vdW-DF-cx predicts that the (11-20) surface of BaGa4Pd2Rh (space group #166) (6.4 Å film) has a work function of 3.50 eV.

optB86b-vdW gives the (101) surface of Ba4CuZn (space group P4/mmm) (11.5 Å film) a work function of 2.63 eV.

HSE predicts that the (10-10) surface of OSc3 (space group #167) (8.1 Å film) has a work function of 3.15 eV.

HSE predicts that the (001) surface of Pt4Sn (space group Imma) (7.3 Å film) has a work function of 4.96 eV.